{"compound": "orthorhombic Ta-Ni-Cu compound Ta₄Ni₉Cu₃", "space_group": "Pmm2, orthorhombic", "method": "r²SCAN", "occupation n_5d per Ta atom": 4.2, "Ta 5d-band center vs. EF (occupied states) [eV]": -3.30, "occupation n_3d per Ni atom": 8.8, "Ni 3d-band center vs. EF (occupied states) [eV]": -2.35, "occupation n_3d per Cu atom": 9.6, "Cu 3d-band center vs. EF (occupied states) [eV]": -3.76}
{"compound": "trigonal ytterbium gallium hydride YbGa₂H₂", "space_group": "P3̄m1, trigonal", "method": "r²SCAN", "occupation n_5d per Yb atom": 1.7, "Yb 5d-band center vs. EF (occupied states) [eV]": -5.08, "occupation n_4f per Yb atom": 13.8, "Yb 4f-band center vs. EF (occupied states) [eV]": -0.40, "occupation n_4s per Ga atom": 0.9, "Ga 4s-band center vs. EF (occupied states) [eV]": -7.76}
{"compound": "tetragonal Sr-Pt-Cu-Zn compound Sr₂Pt₃CuZn₄", "space_group": "P4̄m2, tetragonal", "method": "r²SCAN", "occupation n_5d per Pt atom": 9.5, "Pt 5d-band center vs. EF (occupied states) [eV]": -3.14, "occupation n_3d per Cu atom": 9.8, "Cu 3d-band center vs. EF (occupied states) [eV]": -2.97, "occupation n_3d per Zn atom": 10, "Zn 3d-band center vs. EF (occupied states) [eV]": -7.35}
{"compound": "NaMnNpBr6", "space_group": "P-31c", "method": "r²SCAN+U", "occupation n_3d per Mn atom": 5.2, "Mn 3d-band center vs. VBM (occupied states) [eV]": -3.83, "occupation n_6d per Np atom": 1.7, "occupation n_5f per Np atom": 4.2, "Np 5f-band center vs. VBM (occupied states) [eV]": -0.30, "occupation n_4p per Br atom": 5.5}
{"compound": "monoclinic Ir-Au-Sn compound IrAu₂Sn₄", "space_group": "C2/m, monoclinic", "method": "r²SCAN", "occupation n_5p per Sn atom": 2.5, "Sn 5p-band center vs. EF (occupied states) [eV]": -3.29}
{"compound": "tetragonal La-Y-Al compound LaY₄Al", "space_group": "P4/mmm, tetragonal", "method": "r²SCAN", "occupation n_3p per Al atom": 2.3, "Al 3p-band center vs. EF (occupied states) [eV]": -1.86}
{"compound": "monoclinic La₅AlSi₂O₁₃", "space_group": "Pm, monoclinic", "method": "r²SCAN", "occupation n_3p per Si atom": 0.8, "Si 3p-band center vs. VBM (occupied states) [eV]": -4.11, "occupation n_2p per O atom": 4.9, "O 2p-band center vs. VBM (occupied states) [eV]": -2.10}
{"compound": "Cs3SbO4", "space_group": "Pnma", "method": "r²SCAN+rVV10", "occupation n_2p per O atom": 5.1, "O 2p-band center vs. VBM (occupied states) [eV]": -0.96}
{"compound": "La6PtCl11", "space_group": "C2/m", "method": "r²SCAN+rVV10", "occupation n_5d per La atom": 1.7, "La 5d-band center vs. VBM (occupied states) [eV]": -3.92, "occupation n_4f per La atom": 0.2, "La 4f-band center vs. VBM (occupied states) [eV]": -3.65, "occupation n_5d per Pt atom": 8.6, "Pt 5d-band center vs. VBM (occupied states) [eV]": -3.98}
{"compound": "tetragonal silver gold antimonide Ag₆AuSb", "space_group": "P4/mmm, tetragonal", "method": "r²SCAN", "occupation n_4d per Ag atom": 9.9, "Ag 4d-band center vs. EF (occupied states) [eV]": -4.90, "occupation n_5d per Au atom": 9.8, "Au 5d-band center vs. EF (occupied states) [eV]": -4.32, "occupation n_5s per Sb atom": 1.8, "Sb 5s-band center vs. EF (occupied states) [eV]": -9.56}
{"compound": "hexagonal zirconium bismuth phosphide Zr₆Bi₂P", "space_group": "P6̄2m, hexagonal", "method": "r²SCAN", "occupation n_3p per P atom": 3.6, "P 3p-band center vs. EF (occupied states) [eV]": -4.49}
{"compound": "monoclinic C₈H₂₄Br₂N₄", "space_group": "P2₁/c, monoclinic", "method": "r²SCAN+rVV10", "occupation n_4p per Br atom": 5.7, "Br 4p-band center vs. VBM (occupied states) [eV]": -0.59}
{"compound": "K2PbCl4F2", "space_group": "C2/m", "method": "r²SCAN+rVV10", "occupation n_3p per K atom": 6.0, "K 3p-band center vs. VBM (occupied states) [eV]": -11.10, "occupation n_6s per Pb atom": 1.1, "Pb 6s-band center vs. VBM (occupied states) [eV]": -7.19, "occupation n_6p per Pb atom": 1.0, "Pb 6p-band center vs. VBM (occupied states) [eV]": -3.03}
{"compound": "monoclinic Rh-Ir compound RhIr", "space_group": "C2/m, monoclinic", "method": "r²SCAN", "occupation n_4d per Rh atom": 8.1, "Rh 4d-band center vs. EF (occupied states) [eV]": -3.26, "occupation n_5d per Ir atom": 7.8, "Ir 5d-band center vs. EF (occupied states) [eV]": -3.83}
{"compound": "tetragonal scandium manganese cobalt silicide ScMnCoSi₂", "space_group": "I4̄m2, tetragonal", "method": "r²SCAN", "occupation n_3d per Sc atom": 1.9, "Sc 3d-band center vs. EF (occupied states) [eV]": -2.30, "occupation n_3d per Mn atom": 5.8, "Mn 3d-band center vs. EF (occupied states) [eV]": -2.85, "occupation n_3d per Co atom": 8.0, "Co 3d-band center vs. EF (occupied states) [eV]": -2.16}
{"compound": "BaVO3", "space_group": "C2221", "method": "r²SCAN+U", "occupation n_5p per Ba atom": 5.9, "Ba 5p-band center vs. VBM (occupied states) [eV]": -11.79, "occupation n_3d per V atom": 3.0, "V 3d-band center vs. VBM (occupied states) [eV]": -3.79, "occupation n_2p per O atom": 5.0, "O 2p-band center vs. VBM (occupied states) [eV]": -3.67}
{"compound": "tetragonal Ti-Cu-In compound Ti₅CuIn₄", "space_group": "P4/mmm, tetragonal", "method": "r²SCAN", "occupation n_5p per In atom": 2.5, "In 5p-band center vs. EF (occupied states) [eV]": -3.15}
{"compound": "monoclinic SrAg₂SnSe₂S₂", "space_group": "C2, monoclinic", "method": "r²SCAN+rVV10", "occupation n_4d per Ag atom": 9.8, "Ag 4d-band center vs. VBM (occupied states) [eV]": -4.48, "occupation n_5s per Sn atom": 1.2, "Sn 5s-band center vs. VBM (occupied states) [eV]": -9.73, "occupation n_5p per Sn atom": 2.0, "occupation n_4p per Se atom": 4.8}
{"compound": "orthorhombic francium cobalt sulfide FrCoS₂", "space_group": "Immm, orthorhombic", "method": "r²SCAN+rVV10", "occupation n_3d per Co atom": 7.4, "Co 3d-band center vs. EF (occupied states) [eV]": -3.13, "occupation n_3p per S atom": 4.8, "S 3p-band center vs. EF (occupied states) [eV]": -2.92}
{"compound": "BaAgSeI", "space_group": "R-3m", "method": "r²SCAN+rVV10", "occupation n_4d per Ag atom": 9.9, "Ag 4d-band center vs. VBM (occupied states) [eV]": -3.18, "occupation n_5p per Ba atom": 6.0, "Ba 5p-band center vs. VBM (occupied states) [eV]": -12.47, "occupation n_4p per Se atom": 5.2, "Se 4p-band center vs. VBM (occupied states) [eV]": -2.08}
{"compound": "tetragonal Ba-Mg-In-Sn compound Ba₂Mg₄In₃Sn", "space_group": "P4̄m2, tetragonal", "method": "r²SCAN", "occupation n_5p per Ba atom": 6.0, "Ba 5p-band center vs. EF (occupied states) [eV]": -13.77, "occupation n_5s per In atom": 1.6, "In 5s-band center vs. EF (occupied states) [eV]": -5.26, "occupation n_5p per In atom": 3.3, "In 5p-band center vs. EF (occupied states) [eV]": -1.43}
{"compound": "Bi4O5Br2", "space_group": "P21", "method": "r²SCAN", "occupation n_6s per Bi atom": 1.7, "Bi 6s-band center vs. VBM (occupied states) [eV]": -8.06, "occupation n_6p per Bi atom": 1.4, "Bi 6p-band center vs. VBM (occupied states) [eV]": -3.14, "occupation n_2p per O atom": 5.0, "O 2p-band center vs. VBM (occupied states) [eV]": -2.32}
{"compound": "orthorhombic Ba-Cu-In compound Ba₄Cu₃In", "space_group": "Pmm2, orthorhombic", "method": "r²SCAN", "occupation n_5p per In atom": 3.2, "In 5p-band center vs. EF (occupied states) [eV]": -1.22}
{"compound": "Y3(BO3)S3", "space_group": "P-1", "method": "r²SCAN", "occupation n_4d per Y atom": 1.5, "Y 4d-band center vs. VBM (occupied states) [eV]": -3.62, "occupation n_2p per B atom": 1.0, "B 2p-band center vs. VBM (occupied states) [eV]": -6.31, "occupation n_2p per O atom": 4.9, "O 2p-band center vs. VBM (occupied states) [eV]": -4.59}
{"compound": "orthorhombic lanthanum molybdenum carbide La₃MoC₃", "space_group": "Cmcm, orthorhombic", "method": "r²SCAN", "occupation n_5d per La atom": 2.0, "occupation n_4f per La atom": 0.2, "La 4f-band center vs. EF (occupied states) [eV]": -1.98, "occupation n_4d per Mo atom": 4.9, "occupation n_2p per C atom": 3.2, "C 2p-band center vs. EF (occupied states) [eV]": -2.30}
{"compound": "monoclinic La-Pt-Ga compound La₂Pt₂Ga", "space_group": "C2/c, monoclinic", "method": "r²SCAN", "occupation n_5d per La atom": 2.1, "La 5d-band center vs. EF (occupied states) [eV]": -2.68, "occupation n_4f per La atom": 0.2, "La 4f-band center vs. EF (occupied states) [eV]": -2.32, "occupation n_5d per Pt atom": 8.9, "Pt 5d-band center vs. EF (occupied states) [eV]": -3.65}
{"compound": "monoclinic rubidium palladium oxide Rb₄PdO₄", "space_group": "C2/m, monoclinic", "method": "r²SCAN", "occupation n_4p per Rb atom": 5.9, "Rb 4p-band center vs. EF (occupied states) [eV]": -10.88, "occupation n_4d per Pd atom": 8.1, "Pd 4d-band center vs. EF (occupied states) [eV]": -3.96, "occupation n_2p per O atom": 5.1, "O 2p-band center vs. EF (occupied states) [eV]": -2.06}
{"compound": "monoclinic C₁₁H₁₆Cl₃N₃OV", "space_group": "P2₁, monoclinic", "method": "r²SCAN+rVV10", "occupation n_2p per N atom": 3.7, "N 2p-band center vs. VBM (occupied states) [eV]": -6.21, "occupation n_1s per H atom": 0.6, "H 1s-band center vs. VBM (occupied states) [eV]": -6.27, "occupation n_3d per V atom": 3.2, "V 3d-band center vs. VBM (occupied states) [eV]": -2.97}
{"compound": "tetragonal calcium iridium nitride Ca₂IrN₂", "space_group": "I4/mmm, tetragonal", "method": "r²SCAN", "occupation n_5d per Ir atom": 7.4, "Ir 5d-band center vs. EF (occupied states) [eV]": -3.41, "occupation n_2p per N atom": 4.4, "N 2p-band center vs. EF (occupied states) [eV]": -3.78}
{"compound": "PdHfSe2", "space_group": "P21/c", "method": "r²SCAN+rVV10", "occupation n_4d per Pd atom": 9.1, "Pd 4d-band center vs. VBM (occupied states) [eV]": -3.34, "occupation n_5d per Hf atom": 2.8, "occupation n_4p per Se atom": 4.5, "Se 4p-band center vs. VBM (occupied states) [eV]": -3.28}
{"compound": "monoclinic Y-Ir-Al compound Y₂Ir₂Al₃", "space_group": "C2/m, monoclinic", "method": "r²SCAN", "occupation n_4d per Y atom": 2.0, "Y 4d-band center vs. EF (occupied states) [eV]": -2.57, "occupation n_5d per Ir atom": 8.2, "Ir 5d-band center vs. EF (occupied states) [eV]": -3.01, "occupation n_3p per Al atom": 2.2, "Al 3p-band center vs. EF (occupied states) [eV]": -3.32}
{"compound": "tetragonal Sc-Ag-In compound Sc₃AgIn₂", "space_group": "P4/mmm, tetragonal", "method": "r²SCAN", "occupation n_5p per In atom": 2.5, "In 5p-band center vs. EF (occupied states) [eV]": -2.53}